Computed values

Ti4NbPt5 (P4/mmm, tetragonal) by r2SCAN -> largest spin moment within a sphere 0.62 μB
Pt2VGa (P4/mmm, tetragonal) by r2SCAN -> mean Bader charge (Pt) -0.96 e, mean Bader charge (V) 1.14 e, mean Bader charge (Ga) 0.78 e
Ca2Co3O8 (P-1) by r2SCAN+U -> effective density of valence states at 300 K 1.1e+20 per cm³, distance to the next valence band of its spin 0.10 eV, distance to the valence top of the other spin 0.14 eV
CaPdNpSe3 (P21/m, monoclinic) by r2SCAN -> mean Bader charge (Ca) 1.52 e, mean Bader charge (Pd) -0.14 e, mean Bader charge (Np) 1.81 e, mean Bader charge (Se) -1.06 e
double perovskite Ca2FeReO6 by HSE06 -> theoretical band gap 0.8 eV; vs lab value: band gap = 0.05 eV (monoclinic double perovskite, approximate, below 150 K, photoelectron spectroscopy)
K2Li3FeO4 (P21/c) by r2SCAN+U -> bulk over shear modulus 1.69, longitudinal sound speed 6.19 km/s, transverse sound speed 3.56 km/s, mean sound speed 3.96 km/s, Debye temperature 509 K, minimum lattice thermal conductivity 1.4 W/(m K)
Mg6CuIn (I4/mmm, tetragonal) by r2SCAN -> electrons per atom (filled shells, Cu 3d) 9.8, band centre from the Fermi level (filled shells, Cu 3d) -3.02 eV, electrons per atom (filled shells, In 5s) 1.7, band centre from the Fermi level (filled shells, In 5s) -5.87 eV, electrons per atom (filled shells, In 5p) 3.6, band centre from the Fermi level (filled shells, In 5p) -2.82 eV
La2Pd6Si (P-3m1, trigonal) by r2SCAN -> reflectance (450 nm) 46 %, reflectance (550 nm) 51 %, reflectance (633 nm) 51 %, reflectance (650 nm) 50 %